Within DFT (PBEsol), InGa6AlN8 in P-42m (+2.4% biaxial strain in the (001) plane) is found to have an energy difference ΔE with respect to the unstrained lattice of 9.366 meV/atom and a mean in-plane stress σ_∥ (positive = tensile) of 5.155 GPa.

Ta3Nb2Ru5 in P2/m (+6.75% shear strain between [001] and [010]) was studied in PET-OMat-S (machine-learned potential), where its energy difference ΔE with respect to the unstrained lattice equals 22.97 meV/atom and its τ_shear equals 6.691 GPa.

Within PET-MAD-S 1.6 (machine-learned potential), an atomically thin sheet of TiSnS₄ (in-plane ε_xx = ε_yy = +1.2%) is found to have an energy difference ΔE with respect to the unstrained lattice of 2.979 meV/atom and an average in-plane stress (tensile positive) of 1.060 N/m.

rhombohedral Al₅PAs₄ in R3m ((0001)-plane biaxial strain: +1%) was studied in GFN1-xTB (tight binding), where its energy difference ΔE with respect to the unstrained lattice equals 1.791 meV/atom and its mean in-plane stress σ_∥ (positive = tensile) equals 1.301 GPa.

Within r2SCAN meta-GGA, orthorhombic KO₃Cl in Pnma ([001], [100] shear strain component = +2.25%) is found to have an energy difference ΔE with respect to the unstrained lattice of 0.204 meV/atom and a τ_shear of 0.175 GPa.

cubic YSn₃ (-2.4% axial strain in the [111] direction) was studied in CHGNet 0.3.0 (machine-learned potential), where its energy difference ΔE with respect to the unstrained lattice equals -0.789 meV/atom and its applied uniaxial stress (σ > 0 for tension) equals 0.356 GPa.

orthorhombic Pt₄PbBi₂Sb in Pmm2 ((001)-plane biaxial strain: +1.5%) was studied in SevenNet-l3i5 (machine-learned potential), where its energy difference ΔE with respect to the unstrained lattice equals 3.731 meV/atom and its mean in-plane stress σ_∥ (positive = tensile) equals 1.695 GPa.

An atomically thin sheet of Ta₄SeTe (uniaxial strain ε_yy = +1.5%, y in-plane and ⊥ shortest lattice vector) was studied in PET-OMAD-S (machine-learned potential), where its energy difference ΔE with respect to the unstrained lattice equals 2.232 meV/atom and its uniaxial membrane stress (negative in compression) equals 2.478 N/m.